Computed values

crystal	symmetry	case	theory	remark	result	lab value
La₂FeAlO₆	No. 87	neutral lanthanum vacancy (V_La), 40 atoms/cell	DFT-HSE06	not the ground state; doubtful	calculated largest energy gap near the Fermi level 1.572 eV	-
stannite-type Cu₂HgSnTe₄	-	ruthenium replacing tin (Ru_Sn), 1 out of 4	BLYP	doubtful: it includes the strain energy of another functional's geometry	substitutional energy 1.50 eV	-
K₂PdF₃Cl	No. 38	-	DFT-HSE06	doubtful	calculated largest energy gap near the Fermi level 3.340 eV	-
ordered In₀.₃₇₅Ga₀.₆₂₅N	No. 8	neutral interstitial hydrogen (Hᵢ), pure-element reservoirs, 32-atom supercell	MACE-MPA-0 (machine-learned potential)	-	E_f 0.88 eV	-
andalusite (Al₂SiO₅)	-	tellurium replacing silicon (Te_Si), 1 out of 4	DD-r²SCANH	-	calculated largest energy gap near the Fermi level 6.920 eV; calculated E_LUMO − E_HOMO 6.920 eV	undoped Al2SiO5 (andalusite, Pnnm): band gap 9.2 eV (300 K, normal-incidence specular reflectance)
Ni₁₃Au₃	No. 38	-	DFT-PBEsol	-	DOS within ~0.4 eV of EF 1.486 states/eV per atom; largest local spin magnetic moment μ_spin 0.664 Bohr magnetons	-
YZr₂Zn	No. 99	(110) slab, 4.6 Å thin film	DFT-HSE06	-	DOS within ~0.2 eV of EF 0.794 states/eV per atom	-
Sb2AsSe2	C2/m	sheet, 1 layer	PET-OMat-S (machine-learned potential)	doubtful: it includes the strain energy of another functional's geometry	heat of formation -0.11 eV/atom	-